Q: What does LDA give for Co7Rh2Ir5 (P3m1, trigonal) (remark: doubtful: it includes the strain energy of another functional's geometry)?
A: The formation energy is 0.13 eV per atom.

Task: estimate the BEEF-vdW result for Al4Cu2AsPSe4 (C222, orthorhombic).
Answer: formation energy -0.60 eV per atom

Task: estimate the MS0 result for TiP4 (C2/c).
Answer: formation energy -0.44 eV per atom

Task: estimate the r2SCAN result for MoWCo4Ni2 (Cmmm).
Answer: formation energy 0.12 eV per atom

Q: What does PBEsol give for Fe2Pt2PdNi (Cm)?
A: The formation energy is -0.14 eV per atom.

Task: estimate the mBEEF result for Cs2CdSbH (P21/m).
Answer: formation energy -0.42 eV per atom

Task: estimate the HSE06 result for TiHf4C2N3 (Immm, orthorhombic) (remark: doubtful: it includes the strain energy of another functional's geometry).
Answer: formation energy -1.50 eV per atom

Q: What does PBEsol+D3(BJ) give for trigonal potassium hexahydridosilicate (remark: doubtful: it includes the strain energy of another functional's geometry)?
A: The formation energy is -0.24 eV per atom.

Task: estimate the PBEsol result for Bi2SeO6 (Ccce, orthorhombic).
Answer: formation energy -1.08 eV per atom

Task: estimate the PBEsol result for BaRh2Si2 (P21/c).
Answer: formation energy -0.90 eV per atom

Q: What does MACE-MPA-0 (machine-learned potential) give for Co2La2Mg (Immm, orthorhombic) (remark: doubtful: it relaxed to a cell whose proportions differ from the given one's by over 8%)?
A: The formation energy is -0.07 eV per atom.

Q: What does MS-PBEl give for ordered ZrTa2MoSi0.5Ge1.5 (C2, monoclinic) (remark: doubtful: it includes the strain energy of another functional's geometry)?
A: The formation energy is -0.38 eV per atom.

Task: estimate the PBEsol result for Ti4IrCu (P4/mmm).
Answer: formation energy -0.40 eV per atom

Q: What does PBEsol give for Ti2NbCN2 (I4mm)?
A: The formation energy is -1.41 eV per atom.

Q: What does r2SCAN+SOC give for ordered GeS0.5Se0.25Te0.25 (R3m, rhombohedral) (remark: doubtful: it includes the strain energy of another functional's geometry)?
A: The formation energy is -0.12 eV per atom.

Task: estimate the LDA result for CuAgSrBaO4 (Pmmm, orthorhombic).
Answer: formation energy -2.02 eV per atom

Task: estimate the r2SCAN result for FeY8Sb3TeSe3 (C2/m, monoclinic).
Answer: formation energy -1.35 eV per atom

Q: What does r2SCAN+D3(BJ) give for ordered In0.125Ga0.875 (I4/mmm, tetragonal)?
A: The formation energy is 0.14 eV per atom.

Q: What does r2SCAN give for Hf3TiMn3Ir (Pmmm) (remark: doubtful)?
A: The formation energy is -0.30 eV per atom.

Q: What does HSE06 give for Cu4Pt3Pd (Im-3m, cubic) (remark: doubtful: it includes the strain energy of another functional's geometry)?
A: The formation energy is -0.17 eV per atom.

Q: What does r2SCAN+D3(BJ) give for TaPt2S3Se3 (Cm)?
A: The formation energy is -0.62 eV per atom.

Task: estimate the PBEsol result for Zr2GaC (R-3m).
Answer: formation energy -0.80 eV per atom

Q: What does r2SCAN+rVV10 give for NbI3Br (C2/m, monoclinic)?
A: The formation energy is -0.99 eV per atom.

Task: estimate the SCAN+rVV10 result for a free-standing 2D crystal of ordered Sn0.5Ge0.5S0.5Te0.5 (Pm, monoclinic) (1L) (remark: doubtful: it includes the strain energy of another functional's geometry).
Answer: formation energy -0.14 eV per atom